Formula & Space group & Method & Result & experiment \\
\hline
γ-CaP2O6 & Cc & HSE06 hybrid DFT & optical dielectric constant 2.44; refractive index n 1.56; optical anisotropy Δn 0.011; sub-bandgap reflectance 0.048; electronic contribution to the polarizability 9.15 Å³ per formula unit & CaP2O6 (amorphous): refractive index = 1.542 (at 589 nm) \\
pyrochlore Zr$_2$La$_2$O$_7$ & - & r2SCAN meta-GGA & optical dielectric constant 4.46; ionic dielectric constant 25.7; refractive index n 2.11; optical anisotropy Δn 0.000; sub-bandgap reflectance 0.128; electronic contribution to the polarizability 20.2 Å³ per formula unit & - \\